Simulation summary

HSE06 predicts that a Ga dopant on a Mg site neighboring a Ga dopant on a Mg site in rocksalt MgO (charge +1, spin 1/2, about C2v symmetry, nucleus: Mg with 6 O at 2.05 to 2.13 Å, 4.32 Å from the atom with the most spin, mean of 2 alike) (remark: this charge is never the stable one; the isotropic part lacks core polarization) has an isotropic ²⁵Mg hyperfine coupling a of -6.87 MHz and an axial ²⁵Mg hyperfine coupling b (A∥ = a + 2b) of -0.30 MHz.